Simulation summary

formula & space group & case & functional & remark & result \\
\hline
Sr4PdAu7Sn2Ge6 & I-42m & - & DFT-HSE06 & doubtful: it includes the strain energy of another functional's geometry & mixing energy relative to Sr$_2$Pd$_4$SnGe$_3$ and Sr$_2$Au$_4$SnGe$_3$ in the P$\bar{4}$m2 structure 1.055 meV per atom \\
Ba2HgPSb & P21/m & (010) surface, 11.7 Å film & DFT-HSE06 & - & ⟨d$_{NN}$⟩ 2.753 Å; z$_{max}$ − z$_{min}$ of the slab's atomic positions 9.650 Å; min. internuclear distance 2.344 Å \\
VPd$_2$Au (11$\bar{2}$0) surface & R3m & 6.9 Å thick film & DFT-r2SCAN & - & near-Fermi-level density of states (DOS, window half-width ≈ 0.2 eV) 0.744 states/eV per atom \\
Ba2La2NiTe2O12 & R-3 & - & r²SCAN+rVV10 & - & maximum spin magnetic moment on a single atom 1.692 μB \\
CoPt$_3$Ni$_4$ & P4/mmm & Fe$_\text{Pt}$ (site 1 of 2), Fe doping level: 8.33% & DFT-PBEsol & - & near-Fermi-level density of states (DOS, window half-width ≈ 0.4 eV) 1.319 states/eV per atom; spin polarisation in the vicinity of the Fermi level -42.30 %; total magnetic moment per cell 23.32 μB; maximum spin magnetic moment on a single atom 3.069 μB \\
Cd$_3$SnS$_4$ & P4/mmm & Se$_\text{S}$ (next to 5 Cd and 1 Sn), on 1 of 16 sublattice sites & DFT (LDA) & - & near-Fermi-level density of states (DOS, window half-width ≈ 0.4 eV) 0.145 states/eV per atom \\
RbNaZnS2 & C2/c & Ag substituting for Zn, 1 in 6 & MACE-MPA-0 (machine-learned potential) & - & substitution energy E$_{sub}$ 1.5 eV \\
ZrS$_2$ & - & N$_\text{S}$ in a sheet, on 1 of 24 sublattice sites & DFT-r2SCAN & - & unit-cell parameter a 3.667 Å; out-of-plane distance between the outermost atoms 2.967 Å; mean dopant-site bond length (CN = 3) 2.055 Å; relative change in area per atom -1.399 % \\
MoPt2 & Immm & (110) surface, 11.3 Å film & DFT-PBEsol & - & electron work function 5.3 eV \\
Ti$_5$Ta & P$\bar{6}$2m & - & DFT-r2SCAN & - & unit-cell parameter a 5.076 Å; c 4.702 Å \\
L10 PtMn & - & Cr$_\text{Pt}$, on 1 of 16 sublattice sites & DFT-HSE06 & doubtful: it includes the strain energy of another functional's geometry & substitution energy E$_{sub}$ 2.2 eV \\
Ba2LaAg6 & P6/mmm & (10-10) surface, 14.4 Å film & r²SCAN+SOC & - & near-Fermi-level density of states (DOS, window half-width ≈ 0.2 eV) 0.631 states/eV per atom \\